1. free-standing SnO2 in the rutile structure (P42/mnm, (110) slab, thickness = 4 cation layers), oxygen added in peroxide form, 2 O per side in a 43 Å² (2×1) cell: r2SCAN+rVV10 (remark: not checked against measurements) cation interlayer relaxation Δd_1,2 vs. bulk (counted from the surface inward, top and bottom averaged) -0.7 %, cation interlayer relaxation Δd_2,3 vs. bulk (counted from the surface inward, top and bottom averaged) 0.0 %
2. unsupported 10-cation-layer (110) film of zinc-blende GaN (space group F-43m), 2×2 slab supercell, top and bottom each binding 6 H2O per 57 Å² cell, (hkl) in the 4.5 × 4.5 × 4.5 Å setting: r2SCAN+rVV10 (remark: not checked against measurements) cation interlayer relaxation Δd_1,2 vs. bulk (counted from the surface inward, top and bottom averaged) 5.3 %, cation interlayer relaxation Δd_2,3 vs. bulk (counted from the surface inward, top and bottom averaged) -2.6 %, cation interlayer relaxation Δd_3,4 vs. bulk (counted from the surface inward, top and bottom averaged) 1.1 %, cation interlayer relaxation Δd_4,5 vs. bulk (counted from the surface inward, top and bottom averaged) -0.8 %, cation interlayer relaxation Δd_5,6 vs. bulk (counted from the surface inward, top and bottom averaged) 0.5 %
3. isolated slab with 6 metal-atom layers built from bulk antipolar Pbca Hf0.5Zr0.5O2 in the (001) orientation, indexed with a = 10.0 Å, b = 5.2 Å, c = 5.1 Å, alternating Hf/Zr planes, +1.5% in-plane biaxial strain, unpassivated: r2SCAN+rVV10 (remark: this method missed its lab check; it may have no barrier to the lower form; only metastable) cation interlayer relaxation Δd_1,2 vs. bulk (counted from the surface inward, top and bottom averaged) 0.5 %, cation interlayer relaxation Δd_2,3 vs. bulk (counted from the surface inward, top and bottom averaged) 1.1 %, cation interlayer relaxation Δd_3,4 vs. bulk (counted from the surface inward, top and bottom averaged) 0.8 %
4. Pbcn ZrO2 (011) slab in vacuum (7 cation layers), pristine surface, indexed using lattice parameters 5.0, 5.6 and 5.2 Å: r2SCAN+rVV10 (remark: this method missed its lab check; the Pbcn crystal isn't quite a minimum; it may have no barrier to the lower form; only metastable) cation interlayer relaxation Δd_1,2 vs. bulk (counted from the surface inward, top and bottom averaged) -2.5 %, cation interlayer relaxation Δd_2,3 vs. bulk (counted from the surface inward, top and bottom averaged) -14.8 %, cation interlayer relaxation Δd_3,4 vs. bulk (counted from the surface inward, top and bottom averaged) 0.4 %